[HSE06] trigonal PtRbO6I (P312, trigonal), keeping the KPtO6I lattice: calculated minimum direct band gap = 3.864 eV
[r2SCAN] orthorhombic WVB4 (Immm, orthorhombic) (remark: without LO-TO splitting): highest phonon wavenumber at q = 0 (without LO–TO splitting) = 884 1/cm
[r2SCAN] CoAuIn3 (P3m1): volume = 19.5 A^3/atom
[r2SCAN] monoclinic InKS (P21/m, monoclinic), (001) biaxial strain, ε = +2%: volume = 31.3 A^3/atom
[PBEsol] BaS3 (Cmcm): bulk elastic modulus = 24 GPa
[PBEsol] monoclinic AgH3NI (P21/m, monoclinic): volume = 15.6 A^3/atom
[optB88-vdW] triclinic SnMgLi2Se3S (P1, triclinic): volume = 25.5 A^3/atom
[HSE06] monoclinic TaSc2C2 (C2/c, monoclinic): calculated band gap E_g = 0.00 eV